DFT results

The (001) facet of Sc2Hf3Ge4 (scandium hafnium germanide) (P21/c, no. 14) was studied in r2SCAN meta-GGA, where its work function equals 3.6 eV.
Within HSEsol, AgCdAlTe3 (silver cadmium aluminum telluride) (C2221, no. 20) is found to have a computed band gap of 1.8 eV.
C14 ScFe2 (P63/mmc, no. 194) was studied in r2SCAN, from the optical spectrum, where its plasma energy of the free electrons equals 2.87 eV.
Within DFT (PBEsol), CoIn intermetallic (P6/mmm, no. 191) is found to have a volume of 17 Å³ per atom.
Within r2SCAN meta-GGA, the (102) surface of BaSr2Au2 (P21/m) is found to have a work function of 2.6 eV.
Within r2SCAN meta-GGA, Ti2GeN (P63/mmc, no. 194) is found to have a resistivity times mean free path of 10.4 10⁻¹⁶ Ω m², a resistivity times mean free path, along the best axis of 8.4 10⁻¹⁶ Ω m², a resistivity times mean free path, along the worst axis of 19.8 10⁻¹⁶ Ω m² and a spin polarisation of the current, negative for the minority spin of 0.00 %.
Nb2SiTe4 (P-1, no. 2) was studied in r2SCAN+rVV10, where its bulk modulus equals 41 GPa.
Within HSE06 with spin-orbit coupling, TaBr4Cl (P-1, no. 2) is found to have an inversion energy by HSE06 (negative if inverted) of 3.12 eV, a band gap by HSE06 with spin-orbit coupling of 2.97 eV and a topological band gap by HSE06 of 0.00 eV.
CaLaFeVO6 (Pc) was studied in r2SCAN meta-GGA (remark: the magnetic order is undecided), where its largest atomic moment equals 3.78 μB, its magnetisation equals 0.41 T, its size of the spin polarisation at Fermi level equals 100 % and its lead of parallel spins over the best other order equals -86 meV per magnetic atom.
Within r2SCAN meta-GGA, Cd2SnGeP4 (I-4) is found to have a computed band gap of 1.0 eV.
Within HSE06 hybrid DFT, SrYScTe4 (strontium yttrium scandium telluride) (P2/m, no. 10) is found to have a computed least direct gap of 1.08 eV.
Ce2Co2Ge2C (C2/m, no. 12) was studied in r2SCAN meta-GGA, where its shear modulus equals 56 GPa and its Young's modulus equals 138 GPa.
Tl2MnSnSe4 (thallium manganese tin selenide) (I-42m, no. 121) was studied in r2SCAN meta-GGA, where its bulk modulus equals 28 GPa.
Sr2Hf3O8 (strontium hafnium oxide) (C2/m, no. 12) was studied in r2SCAN meta-GGA, where its energy of formation equals -3.6 eV per atom.
CuHgMn2O6 (copper mercury manganese oxide) (P1, no. 1) was studied in r2SCAN+U, where its largest atomic moment equals 2.64 μB, its magnetisation equals 0.00 T and its lead of parallel spins over the best other order equals -30 meV per magnetic atom.
Within HSE06 with spin-orbit coupling where it matters, at 300 K, MgBeSn2P4 (magnesium beryllium tin phosphide) (I-4, no. 82) is found to have a density-of-states mass of the electrons in HSE06 of 0.49 mₑ.